First-principles data

[r2SCAN+rVV10] LiBeSnF7 [P21/c, No. 14]: volume per atom = 16 Å³ per atom
[r²SCAN] Na5Bi2H [Amm2]: density ρ = 3.63 g/cm³, energy relative to competing phases = 72 meV/atom